[a collision-limit estimate on ωB97M(2)//PBE0-D3(BJ)] gas-phase reaction MoO2Br2 → MoOBr2 + O (remark: not checked against measurements): log10 of an upper bound on the high-pressure rate constant in s⁻¹ at 200 °C = -48.7, log10 of an upper bound on the high-pressure rate constant in s⁻¹ at 300 °C = -37.1, log10 of an upper bound on the high-pressure rate constant in s⁻¹ at 400 °C = -28.9
[a collision-limit estimate on CCSD(T)//PBE0-D3(BJ)] the gas-phase reaction Ti(OMe)4(NH3) → Ti(OMe)4 + NH3 (remark: not checked against measurements): log10 of an upper bound on the high-pressure rate constant in s⁻¹ at 200 °C = 11.5, log10 of an upper bound on the high-pressure rate constant in s⁻¹ at 300 °C = 12.4, log10 of an upper bound on the high-pressure rate constant in s⁻¹ at 400 °C = 13.0
[a collision-limit estimate on CCSD(T)//PBE0-D3(BJ)] gas-phase reaction PMe2(SiH3) → PMe2 + SiH3 (remark: not checked against measurements): log10 of an upper bound on the high-pressure rate constant in s⁻¹ at 200 °C = -12.9, log10 of an upper bound on the high-pressure rate constant in s⁻¹ at 300 °C = -7.5, log10 of an upper bound on the high-pressure rate constant in s⁻¹ at 400 °C = -3.7
[a collision-limit estimate on ωB97M-V//PBE0-D3(BJ)] gas-phase reaction Sb(NH2)3 → Sb(NH2)2 + NH2 (remark: not checked against measurements): log10 of an upper bound on the high-pressure rate constant in s⁻¹ at 200 °C = -13.2, log10 of an upper bound on the high-pressure rate constant in s⁻¹ at 300 °C = -7.7, log10 of an upper bound on the high-pressure rate constant in s⁻¹ at 400 °C = -3.9
[a collision-limit estimate on r2SCAN-D4//PBE0-D3(BJ)] gas-phase reaction [Zr(SH)4]2 → 2 Zr(SH)4 (remark: not checked against measurements): log10 of an upper bound on the high-pressure rate constant in s⁻¹ at 200 °C = 7.2, log10 of an upper bound on the high-pressure rate constant in s⁻¹ at 300 °C = 9.5, log10 of an upper bound on the high-pressure rate constant in s⁻¹ at 400 °C = 11.1
[a collision-limit estimate on r2SCAN-D4//PBE0-D3(BJ)] the gas-phase reaction ZrCl4(NCMe) → ZrCl4 + MeCN, NCMe: acetonitrile (remark: not checked against measurements): log10 of an upper bound on the high-pressure rate constant in s⁻¹ at 200 °C = 9.7, log10 of an upper bound on the high-pressure rate constant in s⁻¹ at 300 °C = 11.0, log10 of an upper bound on the high-pressure rate constant in s⁻¹ at 400 °C = 11.9
[a collision-limit estimate on ωB97M(2)//PBE0-D3(BJ)] gas-phase reaction Ga(guan)3 → Ga(guan)2 + guan, guan: N,N'-diisopropyl-2-dimethylamidoguanidinato (remark: not checked against measurements): log10 of an upper bound on the high-pressure rate constant in s⁻¹ at 200 °C = -14.1, log10 of an upper bound on the high-pressure rate constant in s⁻¹ at 300 °C = -7.7, log10 of an upper bound on the high-pressure rate constant in s⁻¹ at 400 °C = -3.3
[a collision-limit estimate on r2SCAN-D4//PBE0-D3(BJ)] gas-phase reaction TaF4(NiPr2) → TaF4 + NiPr2 (remark: not checked against measurements): log10 of an upper bound on the high-pressure rate constant in s⁻¹ at 200 °C = -17.7, log10 of an upper bound on the high-pressure rate constant in s⁻¹ at 300 °C = -11.1, log10 of an upper bound on the high-pressure rate constant in s⁻¹ at 400 °C = -6.5
[a collision-limit estimate on PBE0-D3(BJ)] the gas-phase reaction [MgMe2]2 → 2 MgMe2 (remark: not checked against measurements): log10 of an upper bound on the high-pressure rate constant in s⁻¹ at 200 °C = 4.5, log10 of an upper bound on the high-pressure rate constant in s⁻¹ at 300 °C = 6.6, log10 of an upper bound on the high-pressure rate constant in s⁻¹ at 400 °C = 8.0
[a collision-limit estimate on r2SCAN-D4//PBE0-D3(BJ)] gas-phase reaction Hf(NMe2)3(StBu) → Hf(NMe2)3 + StBu (remark: not checked against measurements): log10 of an upper bound on the high-pressure rate constant in s⁻¹ at 200 °C = -22.7, log10 of an upper bound on the high-pressure rate constant in s⁻¹ at 300 °C = -15.3, log10 of an upper bound on the high-pressure rate constant in s⁻¹ at 400 °C = -10.0
[a collision-limit estimate on PBE0-D3(BJ)] gas-phase reaction Hf(OtBu)4 → Hf(OtBu)3 + OtBu (remark: not checked against measurements): log10 of an upper bound on the high-pressure rate constant in s⁻¹ at 200 °C = -33.6, log10 of an upper bound on the high-pressure rate constant in s⁻¹ at 300 °C = -24.2, log10 of an upper bound on the high-pressure rate constant in s⁻¹ at 400 °C = -17.6
[a collision-limit estimate on PBE0-D3(BJ)] gas-phase reaction AsCl2(NHtBu) → AsCl2 + NHtBu (remark: not checked against measurements): log10 of an upper bound on the high-pressure rate constant in s⁻¹ at 200 °C = -9.5, log10 of an upper bound on the high-pressure rate constant in s⁻¹ at 300 °C = -4.4, log10 of an upper bound on the high-pressure rate constant in s⁻¹ at 400 °C = -0.8
[a collision-limit estimate on ωB97M(2)//PBE0-D3(BJ)] gas-phase reaction [MgF2]2 → 2 MgF2 (remark: not checked against measurements): log10 of an upper bound on the high-pressure rate constant in s⁻¹ at 200 °C = -10.3, log10 of an upper bound on the high-pressure rate constant in s⁻¹ at 300 °C = -5.6, log10 of an upper bound on the high-pressure rate constant in s⁻¹ at 400 °C = -2.2
[a collision-limit estimate on ωB97M-V//PBE0-D3(BJ)] gas-phase reaction ZrCl4(NH2Me) → ZrCl4 + MeNH2 (remark: not checked against measurements): log10 of an upper bound on the high-pressure rate constant in s⁻¹ at 200 °C = 6.0, log10 of an upper bound on the high-pressure rate constant in s⁻¹ at 300 °C = 8.0, log10 of an upper bound on the high-pressure rate constant in s⁻¹ at 400 °C = 9.4
[a collision-limit estimate on r2SCAN-D4//PBE0-D3(BJ)] gas-phase reaction [GaMe2(OH)]2 → 2 GaMe2(OH) (remark: not checked against measurements): log10 of an upper bound on the high-pressure rate constant in s⁻¹ at 200 °C = 0.7, log10 of an upper bound on the high-pressure rate constant in s⁻¹ at 300 °C = 4.1, log10 of an upper bound on the high-pressure rate constant in s⁻¹ at 400 °C = 6.4
[a collision-limit estimate on ωB97M(2)//PBE0-D3(BJ)] gas-phase reaction SiF3(NiPr2) → SiF3 + NiPr2 (remark: not checked against measurements): log10 of an upper bound on the high-pressure rate constant in s⁻¹ at 200 °C = -28.8, log10 of an upper bound on the high-pressure rate constant in s⁻¹ at 300 °C = -20.3, log10 of an upper bound on the high-pressure rate constant in s⁻¹ at 400 °C = -14.3
[a collision-limit estimate on r2SCAN-D4//PBE0-D3(BJ)] the gas-phase reaction TiCl3(OAc) → TiCl3 + OAc (remark: not checked against measurements): log10 of an upper bound on the high-pressure rate constant in s⁻¹ at 200 °C = -23.8, log10 of an upper bound on the high-pressure rate constant in s⁻¹ at 300 °C = -16.3, log10 of an upper bound on the high-pressure rate constant in s⁻¹ at 400 °C = -11.1
[a collision-limit estimate on PBE0-D3(BJ)] the gas-phase reaction GeCpCl3 → GeCpCl2 + Cl (remark: not checked against measurements): log10 of an upper bound on the high-pressure rate constant in s⁻¹ at 200 °C = -23.8, log10 of an upper bound on the high-pressure rate constant in s⁻¹ at 300 °C = -16.6, log10 of an upper bound on the high-pressure rate constant in s⁻¹ at 400 °C = -11.5
[a collision-limit estimate on ωB97M-V//PBE0-D3(BJ)] gas-phase reaction BiCl2(OSiMe3) → BiCl2 + OSiMe3 (remark: not checked against measurements): log10 of an upper bound on the high-pressure rate constant in s⁻¹ at 200 °C = -15.7, log10 of an upper bound on the high-pressure rate constant in s⁻¹ at 300 °C = -9.5, log10 of an upper bound on the high-pressure rate constant in s⁻¹ at 400 °C = -5.2
[a collision-limit estimate on ωB97M-V//PBE0-D3(BJ)] the gas-phase reaction HfCpF3 → HfCpF2 + F (remark: not checked against measurements): log10 of an upper bound on the high-pressure rate constant in s⁻¹ at 200 °C = -53.2, log10 of an upper bound on the high-pressure rate constant in s⁻¹ at 300 °C = -40.8, log10 of an upper bound on the high-pressure rate constant in s⁻¹ at 400 °C = -32.0
[a collision-limit estimate on CCSD(T)//PBE0-D3(BJ)] gas-phase reaction Ir(MeCp)(cod) → Ir(MeCp) + cod, cod: 1,5-cyclooctadiene (remark: not checked against measurements): log10 of an upper bound on the high-pressure rate constant in s⁻¹ at 200 °C = -34.5, log10 of an upper bound on the high-pressure rate constant in s⁻¹ at 300 °C = -24.7, log10 of an upper bound on the high-pressure rate constant in s⁻¹ at 400 °C = -17.8
[a collision-limit estimate on PBE0-D3(BJ)] gas-phase reaction Ti(NMe2)3(Me-amd) → Ti(NMe2)2(Me-amd) + NMe2, Me-amd: N,N'-dimethylacetamidinato (remark: not checked against measurements): log10 of an upper bound on the high-pressure rate constant in s⁻¹ at 200 °C = -7.2, log10 of an upper bound on the high-pressure rate constant in s⁻¹ at 300 °C = -2.4, log10 of an upper bound on the high-pressure rate constant in s⁻¹ at 400 °C = 1.0
[a collision-limit estimate on CCSD(T)//PBE0-D3(BJ)] gas-phase reaction IrCp(CO)(NCMe) → IrCp(NCMe) + CO, NCMe: acetonitrile (remark: not checked against measurements): log10 of an upper bound on the high-pressure rate constant in s⁻¹ at 200 °C = -10.7, log10 of an upper bound on the high-pressure rate constant in s⁻¹ at 300 °C = -5.6, log10 of an upper bound on the high-pressure rate constant in s⁻¹ at 400 °C = -1.9
[a collision-limit estimate on ωB97M-V//PBE0-D3(BJ)] gas-phase reaction GaMe2(nBu) → GaMe2 + nBu (remark: not checked against measurements): log10 of an upper bound on the high-pressure rate constant in s⁻¹ at 200 °C = -13.2, log10 of an upper bound on the high-pressure rate constant in s⁻¹ at 300 °C = -7.3, log10 of an upper bound on the high-pressure rate constant in s⁻¹ at 400 °C = -3.3
[a collision-limit estimate on r2SCAN-D4//PBE0-D3(BJ)] the gas-phase reaction TaCl4(NEtMe) → TaCl3(NEtMe) + Cl (remark: not checked against measurements): log10 of an upper bound on the high-pressure rate constant in s⁻¹ at 200 °C = -24.5, log10 of an upper bound on the high-pressure rate constant in s⁻¹ at 300 °C = -17.4, log10 of an upper bound on the high-pressure rate constant in s⁻¹ at 400 °C = -12.3
[a collision-limit estimate on PBE0-D3(BJ)] gas-phase reaction AlCl(NH2)2 → Al(NH2)2 + Cl (remark: not checked against measurements): log10 of an upper bound on the high-pressure rate constant in s⁻¹ at 200 °C = -37.9, log10 of an upper bound on the high-pressure rate constant in s⁻¹ at 300 °C = -28.4, log10 of an upper bound on the high-pressure rate constant in s⁻¹ at 400 °C = -21.7
[a collision-limit estimate on ωB97M-V//PBE0-D3(BJ)] the gas-phase reaction [Ge(NH2)2]2 → 2 Ge(NH2)2 (remark: not checked against measurements): log10 of an upper bound on the high-pressure rate constant in s⁻¹ at 200 °C = 11.1, log10 of an upper bound on the high-pressure rate constant in s⁻¹ at 300 °C = 12.5
[a collision-limit estimate on ωB97M(2)//PBE0-D3(BJ)] gas-phase reaction SnCl(NH2)3 → SnCl(NH2)2 + NH2 (remark: not checked against measurements): log10 of an upper bound on the high-pressure rate constant in s⁻¹ at 200 °C = -15.5, log10 of an upper bound on the high-pressure rate constant in s⁻¹ at 300 °C = -9.6, log10 of an upper bound on the high-pressure rate constant in s⁻¹ at 400 °C = -5.4
[a collision-limit estimate on ωB97M(2)//PBE0-D3(BJ)] gas-phase reaction PtMe2(PMe3)2 → PtMe(PMe3)2 + Me (remark: not checked against measurements): log10 of an upper bound on the high-pressure rate constant in s⁻¹ at 200 °C = -12.4, log10 of an upper bound on the high-pressure rate constant in s⁻¹ at 300 °C = -6.8, log10 of an upper bound on the high-pressure rate constant in s⁻¹ at 400 °C = -2.9
[a collision-limit estimate on r2SCAN-D4//PBE0-D3(BJ)] gas-phase reaction SbH2(SiMe3) → SbH2 + SiMe3 (remark: not checked against measurements): log10 of an upper bound on the high-pressure rate constant in s⁻¹ at 200 °C = -8.4, log10 of an upper bound on the high-pressure rate constant in s⁻¹ at 300 °C = -3.8, log10 of an upper bound on the high-pressure rate constant in s⁻¹ at 400 °C = -0.7
[a collision-limit estimate on ωB97M-V//PBE0-D3(BJ)] gas-phase reaction SiCl2 → SiCl + Cl (remark: not checked against measurements): log10 of an upper bound on the high-pressure rate constant in s⁻¹ at 200 °C = -32.7, log10 of an upper bound on the high-pressure rate constant in s⁻¹ at 300 °C = -24.2, log10 of an upper bound on the high-pressure rate constant in s⁻¹ at 400 °C = -18.2
[a collision-limit estimate on r2SCAN-D4//PBE0-D3(BJ)] gas-phase reaction ScCl2(SH) → ScCl2 + SH (remark: not checked against measurements): log10 of an upper bound on the high-pressure rate constant in s⁻¹ at 200 °C = -25.0, log10 of an upper bound on the high-pressure rate constant in s⁻¹ at 300 °C = -17.7, log10 of an upper bound on the high-pressure rate constant in s⁻¹ at 400 °C = -12.5